Simulation summary

Formula, Case, Method, Remark, Principal ²⁷Al hyperfine value (smallest in size) [MHz], Principal ²⁷Al hyperfine value (middle in size) [MHz], Principal ²⁷Al hyperfine value (largest in size) [MHz]
sapphire (Al2O3), "complex formed by nitrogen on the oxygen site and magnesium on the aluminum site, charge 0, spin 1, about C1 symmetry, nucleus: Al with 5 O at 1.83 to 1.96 Å and 1 N at 1.93 Å, 1.93 Å from the atom with the most spin", hybrid DFT (HSE06), the isotropic part lacks core polarization, -12.9, -19.1, -19.1